DFT results

wurtzite ZnO with 16.7% Mg on the cation sublattice, (0001) film under 0% biaxial strain, one quasirandom Zn$_{40}$Mg$_8$O$_{48}$ supercell, lowest of the unconstrained polarization-reversal paths found, 48 f.u. reversed by r2SCAN+rVV10 => volume per cation site (at the transition state) 23.82 Å³, c/a ratio (at the transition state) 1.630, calculated band gap (at the transition state) 1.62 eV
Ba-doped polar orthorhombic HfO$_2$ (Pca2₁) with Ba on 3.12% of cation sites and charge-compensating vacancies on 1.56% of O sites, epitaxially strained to the (001) plane of the polar phase at +1% biaxial strain, in its own lowest-energy orientation, single Hf$_{31}$BaO$_{63}$ SQS by r2SCAN+rVV10 => volume per cation site 33.62 Å³, mean in-plane stress (positive if tensile) 1.9 GPa
noncentrosymmetric orthorhombic Pca2₁ polymorph of Hf$_{0.5}$Zr$_{0.5}$O$_2$, epitaxially strained to the (111) plane of the polar phase at +1% biaxial strain, in its own lowest-energy orientation, single Hf$_{16}$Zr$_{16}$O$_{64}$ SQS by r2SCAN+rVV10 => volume per cation site 33.89 Å³, mean in-plane stress (positive if tensile) 3.7 GPa
antipolar orthorhombic (Pbca) HfO2 with Gd on 12.5% of the cation sites and Ta on 12.5% of the cation sites, stress-free, one quasi-random Hf24Gd4Ta4O64 cell by r2SCAN+rVV10 => volume per cation site 33.46 Å³